Task: estimate the PET-OMat-S (machine-learned potential) result for BaPbCa$_{2}$Te$_{4}$ (P4/mmm, no. 123).
Answer: alloy formation enthalpy from the P4/mmm parent compounds BaCaTe$_{2}$ and PbCaTe$_{2}$ 17.86 meV/atom